{"formula": "Li2CaMgI6 (lithium calcium magnesium iodide)", "sg": "R3", "xc": "GGA-PBEsol", "volumetric mass density [g/cm^3]": 4.320, "mean NN distance [angstrom]": 2.920, "lattice constant a [angstrom]": 7.395, "cell parameter along the c axis [angstrom]": 20.45, "mean bond length between the I site and its 4 nearest neighbours [angstrom]": 2.983}
{"formula": "AuGa2", "sg": "Pbca", "case": "on the lattice of AuSn2", "xc": "GGA-PBEsol", "DOS near EF (about ±0.4 eV) [states/eV per atom]": 0.468}
{"formula": "SrGaTaO5 (strontium gallium tantalum oxide)", "sg": "C2/c", "xc": "GGA-PBEsol", "hole effective mass (harmonic mean over directions) [mₑ]": 2.492}
{"formula": "Sr5PbSe6", "sg": "P-31m", "xc": "MS2", "formation energy [eV/atom]": -1.84}
{"formula": "LaRu2GeSi", "sg": "I4mm", "case": "+1.5% biaxial strain in the (001) plane", "xc": "r²SCAN", "strain along the (001) plane normal [%]": -1.236}
{"formula": "LaAu6Si2", "sg": "P4/mmm", "case": "+1.6% biaxial strain in the (001) plane", "xc": "r²SCAN", "atomic volume [Å³/atom]": 18.9}
{"formula": "MgCu2SiTe3S", "sg": "Pc", "xc": "r²SCAN", "CBM effective mass [mₑ]": 0.43}
{"formula": "Bi2Ge2Se7", "sg": "C2/m", "xc": "r²SCAN", "median optical transition energy [eV]": 1.992}
{"formula": "MgCd2SSe2", "sg": "Cmc2_1", "xc": "HSE", "calculated Eg^dir [eV]": 2.510}
{"formula": "Ti-Au compound TiAu3", "sg": "Pm-3m", "xc": "HSE", "calculated energy band gap [eV]": 0.00}
{"formula": "ordered Mg0.5Cd0.5Cu2O3", "sg": "Pmm2", "xc": "LDA", "remark": "doubtful: it includes the strain energy of another functional's geometry", "formation energy [eV/atom]": -1.23}
{"formula": "LaLiCdAs2 (lanthanum lithium cadmium arsenide)", "sg": "P3m1", "case": "+1.5% biaxial strain in the (0001) plane", "xc": "GGA-PBEsol", "hole effective mass (harmonic mean over directions) [mₑ]": 0.231, "E(ε) − E(0) [meV atom⁻¹]": 3.623, "half-trace of the in-plane stress tensor (compression negative) [GPa]": 1.674}
{"formula": "Mg2Co2Si", "sg": "P4/mbm", "case": "on the lattice of Mg2Co2Ge", "xc": "LDA", "DOS near EF (about ±0.2 eV) [states/eV per atom]": 0.765}
{"formula": "Ti2CrN3 (titanium chromium nitride)", "sg": "I4/mmm", "case": "-0.75% biaxial strain in the (001) plane", "xc": "LAK", "atomic volume [Å³/atom]": 9.5}
{"formula": "Pt-Cu-Zn compound Pt4CuZn3", "sg": "I4/mmm", "xc": "rev-vdW-DF2", "remark": "doubtful: it includes the strain energy of another functional's geometry", "formation energy [eV/atom]": -0.46}
{"formula": "Nb2C (niobium carbide)", "sg": "P-3m1", "case": "+1.5% biaxial strain in the (10-10) plane", "xc": "MACE-MPA-0 (machine-learned potential)", "E(ε) − E(0) [meV atom⁻¹]": 5.798, "half-trace of the in-plane stress tensor (compression negative) [GPa]": 3.904}